Calculations on adsorbed B₂H₆ on hydroxylated bixbyite-type In₂O₃(111), 3.4 bridging OH/nm² (coverage 0.56 per nm², reacted: split into 2 × BH2 (on O) and H2 (unbound), 4 B-H bonds opened and 1 H-H bond formed) with rev-vdW-DF2//r2SCAN+rVV10 (remark: not checked against measurements; electrons probably enter the slab's conduction band, so it's sensitive to the cell and method; other products may be lower) yield a ΔE_ads, reactive, from the gas phase (exothermic < 0) of -1.53 eV.

With RPBE-D3//r2SCAN+rVV10, we obtain for Si₂Cl₆ adsorption on fluorinated rutile-phase TiO₂(110) (5.2 F_t and 5.2 F_br per nm²) (coverage 0.87 per nm², reacted: split into 2 × SiFCl3 (with F from the surface, unbound), 1 Si-Si bond opened) (remark: not checked against measurements; electrons probably enter the slab's conduction band, so it's sensitive to the cell and method; depends on the slab's thickness; the surface is metastable, as it has a lower form; other products may be lower) a ΔE_ads, reactive, from the gas phase (exothermic < 0) of -2.55 eV.

Calculations on SiMe3Cl adsorbed on bare 4H-SiC(11-20) (coverage 0.93 per nm², reacted: split into SiC2H6Cl (on C and Si) and CH3 (on Si), 1 Si-C bond opened) with RPBE-D3//r2SCAN+rVV10 (remark: the same calculation in r2SCAN+rVV10 missed its lab check; other products may be lower) yield a ΔE_ads, reactive, from the gas phase (exothermic < 0) of -2.81 eV.

With RPBE-D3//r2SCAN+rVV10, we obtain for Si(OEt)4 adsorbed on bare monoclinic HfO2(001) (coverage 0.95 per nm², reacted: split into SiC6H15O3 (on Hf and O) and C2H5O (on Hf), 1 Si-O bond opened) (remark: not checked against measurements; the surface is metastable, as it has a lower form; other products may be lower) a ΔE_ads, reactive, from the gas phase (exothermic < 0) of -3.31 eV.

With ωB97M-V//r2SCAN+rVV10, we obtain for NF₃ adsorbate on a clean Cu₂O(111) substrate (coverage 0.81 per nm², reacted: split into NO (with O from the surface, unbound) and 3 × F (on Cu), 3 F-N bonds opened) (remark: not checked against measurements; other products may be lower) a ΔE_ads, reactive, from the gas phase (exothermic < 0) of -1.70 eV.

Calculations on H₂O₂ adsorbed on Si(111)-(1×1)-Cl with monolayer Cl termination of the top Si atoms (coverage 0.87 per nm², reacted: split into OH2 (unbound) and O (on Si), 1 O-O and 1 O-H bonds opened and 1 O-H bond formed) with RPBE-D3//r2SCAN+rVV10 (remark: not checked against measurements; other products may be lower) yield a ΔE_ads, reactive, from the gas phase (exothermic < 0) of -3.77 eV.

With ωB97M-V//r2SCAN+rVV10, we obtain for hexafluoroacetylacetone (enol) adsorbed on Ge(100)-(2×1), with one OH and one H on each dimer, and every OH on the same side of the row (coverage 0.78 per nm², reacted: C5H3O3F6 (with OH from the surface, on Ge)) (remark: not checked against measurements; other products may be lower) a ΔE_ads, reactive, from the gas phase (exothermic < 0) of -1.08 eV.

Calculations on ClF3 adsorbed on θ-TaN(0001), with a full layer of NH in the places of the next N (coverage 1.12 per nm², reacted: split into F2Cl (unbound) and HF (with H from the surface, unbound), 1 Cl-F bond opened) with r2SCAN+rVV10 (remark: not checked against measurements; an idealized termination) yield a ΔE_ads, reactive, from the gas phase (exothermic < 0) of -4.19 eV.

With RPBE-D3//r2SCAN+rVV10, we obtain for Hf(NMe2)4 adsorbed on bare diamond(100), with symmetric dimers (2×1) (coverage 0.99 per nm², reacted: split into HfC8H23N4 (on C) and H (on C), 1 C-H bond opened) (remark: the same calculation in r2SCAN+rVV10 missed its lab check; other products may be lower) a ΔE_ads, reactive, from the gas phase (exothermic < 0) of -5.80 eV.

Calculations on acetylacetone (enol) adsorbed on hydroxylated monoclinic ZrO2(001), with 7.5 bridging OH per nm² (coverage 0.93 per nm², reacted: split into C5H7O2 (on Zr) and H (on O), 1 O-H bond opened) with HSE06-D3//r2SCAN+rVV10 (remark: not checked against measurements; other products may be lower) yield a ΔE_ads, reactive, from the gas phase (exothermic < 0) of -1.35 eV.

With vdW-DF2, we obtain for HBr adsorbate on a clean RuO₂(110) substrate (coverage 0.85 per nm², reacted: split into Br (on Ru) and H (on O), 1 Br-H bond opened) (remark: the same calculation in r2SCAN+rVV10 missed its lab check) a ΔE_ads, reactive, from the gas phase (exothermic < 0) of -1.97 eV.

Calculations on OH adsorbed on AlN(0001), with OH on three in four of the top Al atoms and H2O on the rest (coverage 1.00 per nm², reacted: OH2 (with H from the surface, unbound)) with r2SCAN+rVV10 (remark: not checked against measurements; the slab has an unscreened polarization field; the surface is metastable, as it has a lower form) yield a ΔE_ads, reactive, from the gas phase (exothermic < 0) of -0.89 eV.

Calculations on SF₆ adsorbate on a clean In₀.₅Ga₀.₅As(110) substrate (coverage 0.69 per nm², reacted: split into SF3 (unbound), F (on In), F (on As) and F (on Ga), 3 S-F bonds opened) with ωB97M-V//r2SCAN+rVV10 (remark: the same calculation in r2SCAN+rVV10 missed its lab check; the alloy is an ordered stand-in; other products may be lower) yield a ΔE_ads, reactive, from the gas phase (exothermic < 0) of -2.58 eV.

With rev-vdW-DF2//r2SCAN+rVV10, we obtain for EtSH adsorbed on bare tetragonal SrTiO3(001), SrO-ended (coverage 0.83 per nm², reacted: split into C2H5S (on Sr) and H (on O), 1 S-H bond opened) (remark: not checked against measurements; the real surface's reconstruction is left out; other products may be lower) a ΔE_ads, reactive, from the gas phase (exothermic < 0) of -1.65 eV.